Mg2TiZn6 (P6/mmm) by r2SCAN meta-GGA => unscreened Drude plasma energy 5.00 eV, minimum unscreened plasma energy over polarizations 4.90 eV, first (lowest) plasmon energy 12.90 eV, plasmonic quality factor −ε_1/ε_2 at 633 nm 0.37, solar absorptance α_s (opaque) 32 %, T_vis of a 10 nm film 16 %
F6K2MgNa (Fm-3m) by r2SCAN meta-GGA => unscreened Drude plasma energy 1.15 eV, first (lowest) plasmon energy 1.13 eV, width Δ(ħω) of the transparency band above the plasmon 10.40 eV, solar absorptance α_s (opaque) 88 %, T_vis of a 10 nm film 100 %, mean imaginary dielectric constant ε₂ due to interband transitions at wavelengths of 800 to 2500 nm 0.63